DFT results

At the RPBE at r2SCAN's lattice level, a complex of a silicon antisite on the carbon site and silicon-site vanadium in 4H-silicon carbide (4H polytype, charge 0, Cs but nearly C3v symmetry) shows a mean distance from Si to 3 Si neighbours (for the defect's Si) of 2.191 Å.